Simulation summary

Within PBEsol, FePd$_{3}$ (R-3m, rhombohedral) (at the lattice parameters of Ni$_{3}$Fe) is found to have a mean distance to the nearest neighbour of 2.402 Å and a mean distance from the Pd site to its 12 nearest neighbours of 2.477 Å.
Within PBEsol, Cd2MnTe3 (Cm) (+3% uniaxial strain along [010], other dimensions held) is found to have a mean distance to the nearest neighbour of 2.752 Å, a shortest distance from Cd to its first shell of neighbours of 2.804 Å and a longest distance from Cd to its first shell of neighbours of 2.829 Å.
Within PBE, MoHfN$_{2}$ (P4/mmm, tetragonal) (at the lattice parameters of HfZrN$_{2}$) is found to have a mean distance to the nearest neighbour of 2.281 Å and a mean distance from the Mo site to its 6 nearest neighbours of 2.283 Å.
PbSnS$_{2}$ (P4/nmm, tetragonal) (at the lattice parameters of SnPbSe$_{2}$) was studied in PBEsol, where its mean distance to the nearest neighbour equals 2.721 Å and its mean distance from the S site to its 6 nearest neighbours equals 3.011 Å.
Pb$_{3}$CaSr$_{2}$O$_{9}$ (Cmmm, orthorhombic) (at the lattice parameters of Sr$_{2}$CaRu$_{3}$O$_{9}$) was studied in LDA, where its mean distance to the nearest neighbour equals 2.045 Å and its mean distance from the Pb site to its 6 nearest neighbours equals 1.937 Å.
GaLi$_{3}$ (Fm-3m, cubic) was studied in PBEsol (remark: doubtful), where its mean distance to the nearest neighbour equals 2.721 Å, its lattice constant a equals 6.284 Å and its mean distance from the Ga site to its 12 nearest neighbours equals 2.862 Å.
Within r2SCAN, Sn$_{4}$Ge$_{7}$Si (P3m1, trigonal) (+2.25% [0001]/[11-20] shear strain) is found to have a mean distance to the nearest neighbour of 2.523 Å, a shortest distance from Sn to its first shell of neighbours of 2.583 Å and a longest distance from Sn to its first shell of neighbours of 2.837 Å.
GaScO$_{3}$ (R3c, rhombohedral) (at the lattice parameters of InGaO$_{3}$) was studied in PBEsol, where its mean distance to the nearest neighbour equals 1.985 Å and its mean distance from the Sc site to its 6 nearest neighbours equals 2.138 Å.
TiZrPbSrO$_{6}$ (P4mm, tetragonal) (+3% axial strain along [001] at fixed cross-section) was studied in PBEsol, where its mean distance to the nearest neighbour equals 2.080 Å, its shortest distance from Ti to its first shell of neighbours equals 1.775 Å and its longest distance from Ti to its first shell of neighbours equals 2.237 Å.
HgCd$_{2}$MgTe$_{4}$ (Pm, monoclinic) (+3.38% [010]/[100] shear strain) was studied in LDA, where its mean distance to the nearest neighbour equals 2.769 Å, its shortest distance from Mg to its first shell of neighbours equals 2.752 Å and its longest distance from Mg to its first shell of neighbours equals 2.769 Å.
NbSTe (P-6m2, hexagonal) (at the lattice parameters of TiSTe) was studied in rVV10, where its mean distance to the nearest neighbour equals 2.680 Å and its mean distance from the Nb site to its 6 nearest neighbours equals 2.680 Å.
Within LDA, V2AlO4 (Fd-3m) (+4.5% shear strain between [110] and [001]) is found to have a mean distance to the nearest neighbour of 1.815 Å, a shortest distance from V to its first shell of neighbours of 2.007 Å and a longest distance from V to its first shell of neighbours of 2.022 Å.
HgPb$_{3}$Te$_{4}$ (R3m, rhombohedral) (at the lattice parameters of Cd$_{3}$HgTe$_{4}$) was studied in PBE, where its mean distance to the nearest neighbour equals 2.999 Å and its mean distance from the Pb site to its 4 nearest neighbours equals 3.037 Å.
AlAgLi$_{2}$ (F-43m, cubic) (at the lattice parameters of Li$_{2}$AgSn) was studied in PBEsol, where its mean distance to the nearest neighbour equals 2.810 Å and its mean distance from the Al site to its 8 nearest neighbours equals 2.810 Å.
ScInO$_{3}$ (R3m, rhombohedral) (at the lattice parameters of InAlO$_{3}$) was studied in PBEsol, where its mean distance to the nearest neighbour equals 1.973 Å and its mean distance from the Sc site to its 5 nearest neighbours equals 1.926 Å.
Within PBE, MnInO$_{3}$ (P6$_{3}$/mmc, hexagonal) (at the lattice parameters of InCoO$_{3}$) is found to have a mean distance to the nearest neighbour of 1.980 Å and a mean distance from the Mn site to its 5 nearest neighbours of 1.925 Å.
h-BN (P63/mmc) (-1.5% biaxial strain in the (0001) plane, other dimensions held) was studied in rev-vdW-DF2, where its mean distance to the nearest neighbour equals 1.427 Å, its shortest distance from N to its first shell of neighbours equals 1.427 Å and its longest distance from N to its first shell of neighbours equals 1.427 Å.
Within PBE, ZnS (R3m, rhombohedral) (+4.5% [11-20]/[0001] shear strain) is found to have a mean distance to the nearest neighbour of 2.350 Å, a shortest distance from S to its first shell of neighbours of 2.349 Å and a longest distance from S to its first shell of neighbours of 2.369 Å.
Within r2SCAN, RbNbO3 (Amm2) (on the lattice of KNbO3) is found to have a mean distance to the nearest neighbour of 2.079 Å and a mean distance from the Rb site to its 12 nearest neighbours of 2.845 Å.
Within PBEsol, tetragonal perovskite TiPbO$_{3}$ ((110)-plane biaxial strain: +1.6%, cell clamped out of plane) is found to have a mean distance to the nearest neighbour of 1.992 Å, a shortest distance from O to its first shell of neighbours of 1.751 Å and a longest distance from O to its first shell of neighbours of 1.987 Å.
Within PBE+D3(BJ), trigonal Te (P3$_{1}$21, trigonal) (-4.5% axial strain along [1-100] at fixed cross-section) is found to have a mean distance to the nearest neighbour of 2.919 Å, a shortest distance from Te to its first shell of neighbours of 2.918 Å and a longest distance from Te to its first shell of neighbours of 2.919 Å.
tetragonal K2SnBr6 (P4/mnc) (+2.4% biaxial strain in the (001) plane, other dimensions held) was studied in PBE, where its mean distance to the nearest neighbour equals 2.850 Å, its shortest distance from Sn to its first shell of neighbours equals 2.657 Å and its longest distance from Sn to its first shell of neighbours equals 2.659 Å.
Al$_{2}$BeP$_{2}$S (P-6m2, hexagonal) (at the lattice parameters of BeSc$_{2}$P$_{2}$S) was studied in r2SCAN, where its mean distance to the nearest neighbour equals 2.347 Å and its mean distance from the Al site to its 6 nearest neighbours equals 2.670 Å.
Within PBEsol, FeCuBaYO$_{5}$ (P4mm, tetragonal) ((001)-plane biaxial strain: +2.4%, cell clamped out of plane) is found to have a mean distance to the nearest neighbour of 2.094 Å, a shortest distance from O to its first shell of neighbours of 1.835 Å and a longest distance from O to its first shell of neighbours of 2.010 Å.
A free-standing 2D crystal of Sn$_{2}$HfS$_{6}$ was studied in PBE, where its mean distance to the nearest neighbour equals 2.575 Å, its height between the outermost atoms equals 2.955 Å, its lattice constant a equals 3.675 Å, its lattice constant b equals 19.25 Å and its mean distance from the Hf site to its 6 nearest neighbours equals 2.575 Å.
NaAsSeTe (R3m, rhombohedral) (at the lattice parameters of NaSbSeTe) was studied in PBEsol, where its mean distance to the nearest neighbour equals 2.895 Å and its mean distance from the As site to its 6 nearest neighbours equals 2.861 Å.
SiO$_{2}$ (C2, monoclinic) (+3.6% [100]/[010] shear strain) was studied in PBEsol, where its mean distance to the nearest neighbour equals 1.622 Å, its shortest distance from O to its first shell of neighbours equals 1.611 Å and its longest distance from O to its first shell of neighbours equals 1.645 Å.
Within LDA, a free-standing 2D crystal of SnS is found to have a mean distance to the nearest neighbour of 2.672 Å, a height between the outermost atoms of 2.366 Å, a lattice constant a of 4.792 Å and a mean distance from the S site to its 4 nearest neighbours of 2.672 Å.
ZrHf$_{2}$SiO$_{8}$ (Pmm2, orthorhombic) (at the lattice parameters of Hf$_{2}$ZrTiO$_{8}$) was studied in LDA, where its mean distance to the nearest neighbour equals 1.991 Å and its mean distance from the Si site to its 4 nearest neighbours equals 1.930 Å.
Sn$_{2}$SSe (P3m1, trigonal) (at the lattice parameters of Pb$_{2}$SSe) was studied in PBEsol, where its mean distance to the nearest neighbour equals 2.809 Å and its mean distance from the Sn site to its 6 nearest neighbours equals 3.037 Å.
Within PBEsol, GaAlNP (P3m1) (+2% biaxial strain in the (0001) plane, other dimensions held) is found to have a mean distance to the nearest neighbour of 2.078 Å, a shortest distance from P to its first shell of neighbours of 2.260 Å and a longest distance from P to its first shell of neighbours of 2.400 Å.
Within PBE, HfSrLi$_{2}$Ge$_{2}$ (P-62m, hexagonal) (-3.6% axial strain along [11-20] at fixed cross-section) is found to have a mean distance to the nearest neighbour of 2.729 Å, a shortest distance from Li to its first shell of neighbours of 2.607 Å and a longest distance from Li to its first shell of neighbours of 2.828 Å.